Simulation summary

| formula | space group | system | method | remark | result |
|---|---|---|---|---|---|
| pristine MgO(100) after adsorption of 0.7 HBr/nm² | - | 1.41 nm² surface cell | r2SCAN+rVV10 | from a provisional projection | ⟨ICOHP⟩ of intact Mg–O back bonds, before modification, surface Mg sites taking up 1 added Br -1.37 eV; final-state average ICOHP of the unbroken back bonds to O of surface Mg atoms having 1 added Br neighbours -1.20 eV |
| bare (111)-oriented Cu2O surface | - | ordered monolayer of the amine C12H27N (R-NH2 → RNH2*, R = dodecyl), areal density 4.84 nm⁻², 3-molecule supercell | BEEF-vdW on rev-vdW-DF2 geometries | this kind of calculation missed its lab check; such changes were mostly too negative; a non-stoichiometric surface may be more stable; not every molecule is bonded to the surface; includes a rearrangement of the surface | vacuum level shift ΔE_vac on coating, excluding band bending -2.35 eV |
| amorphous Al2O3 with 7.2 OH per nm² | - | surface O atom (bonded to 3 Al; 3.0 Å below the adsorbate-free surface's top heavy atom) beside reacted SiMeCl3 (split into CH3Cl2Si (on O) and Cl (with no bond to the surface)), coverage 0.90 per nm² | r2SCAN+rVV10 | one small patch, and a learned potential made the glass; the surface is metastable, as it has a lower form; other products may be lower | shortest O–Al bond length 1.74 Å; largest bond length d(O–Al) 1.86 Å |
| LaTe2 | Pma2 | r2SCAN structure, axes b < a < c | r2SCAN + SOC + Boltzmann transport with a constant relaxation time | the same calculation in r2SCAN missed its lab check on Hall coefficients for a constant mean free path; without dispersion, so weakly bound layers or chains may lie too far apart; its Fermi surface is small, so slight doping could change this greatly; so anisotropic that a polycrystal's value can lie far from the mean | initial slope dρ_H/dB of the ordinary Hall resistivity for B ∥ a at 295 K (negative if electron-like) -567 ×10⁻¹⁰ m³/C; ordinary R_H (B ∥ b, B → 0, 295 K) -290 ×10⁻¹⁰ m³/C; normal Hall coefficient at 295 K in a weak magnetic field parallel to c (negative for n-type conduction) 24.7 ×10⁻¹⁰ m³/C; directionally averaged low-field Hall coefficient R_0 at T = 295 K -278 ×10⁻¹⁰ m³/C |
| Σ9 (111)/(-1-15)[1-10] asymmetric tilt grain boundary in rock-salt HfN | - | - | PBEsol + Landauer transport | the same calculation in r2SCAN missed its lab check on pure metals' clean boundaries; a lower structure may exist | resistance-area product 1.82 fΩ m²; mean electron reflection probability for incidence from the (111) grain 68.9 %; mean electron reflection probability for incidence from the (-1-15) grain 66.2 %; area-normalised Landauer conductance, G/A 0.3718 ×10¹⁵ S/m² |
| gas-phase dissociative electron attachment e⁻ + SnMe(NMe2)3 → Sn(NMe2)3 + CH3⁻ | - | - | r2SCAN-D4//ωB97X-D3(BJ) | not checked against measurements | thermochemical threshold E_th(0 K) 2.31 eV |
| Ru at the Σ3 (112)[1-10] symmetric tilt grain boundary in fcc Rh | - | substituting for Rh 1.4 Å from the boundary plane, one solute atom per 0.71 nm² | DFT-r2SCAN | this method missed its lab check | E_seg vs. substitutional solute in bulk Rh (E_seg < 0: segregation favored) -0.02 eV |
| MgF2(110) | - | reaction Mg(acac)* + F* + Hacac(g) → Mg(acac)2* + HF(g) at a top Mg atom (originally bonded to 5 F), 1.58 nm² surface cell | HSE06-D3(BJ)//r2SCAN+rVV10 | not checked against measurements; a state may be metastable | reaction energy for uptake of the ligand 0.22 eV |
| the reaction SiBrI* → SiI* + Br* on Si-terminated tetragonal MoSi2(112) | - | - | r2SCAN+rVV10//rev-vdW-DF2 | the same calculation in rev-vdW-DF2 missed its lab check | transition-state energy relative to the adsorbed reactant 0.22 eV |
| nitrogen incorporated in place of oxygen in the amorphous InGaZnO4 network | - | E_F at CBM, vs. ½N2 and ½O2, original O-site coordination: 1 Ga (1.91 Å) + 3 In (2.14, 2.26, 2.33 Å) | HISS | a learned potential made the glass; not checked against measurements, and a related check on crystals missed; a single hole may be bound too weakly; one site in one model | defect formation energy, q = 0 5.06 eV |
| B_Mo in Mo(111) (site depth 2.5 Å) | - | - | rev-vdW-DF2 | - | B z-coordinate relative to the top atoms of the clean slab (positive towards vacuum) -3.15 Å; off-centre displacement of the boron atom 0.70 Å; closest boron–molybdenum contact distance 2.09 Å; QTAIM charge of B -0.68 e; max. host atom displacement 1.06 Å |
| the gas-phase dissociation WOBr3 → WBr3 + O | - | - | CCSD(T)//ωB97X-D3(BJ) | not checked against measurements; some of this molecule's thresholds have a large triples correction | bond dissociation energy D_0 7.10 eV |